{"formula": "Cr4Ir5Zn", "sg": "P4/mmm", "xc": "r2SCAN meta-GGA", "bulk modulus B [GPa]": 228}